Simulation summary

According to LDA, a SnGe(112̄0) slab (space group R3̄m) (4.3 Å thick hydrogen-passivated film) has a z_max − z_min of the non-H nuclei in the slab of 2.246 Å and a closest contact distance among atoms other than hydrogen of 2.418 Å.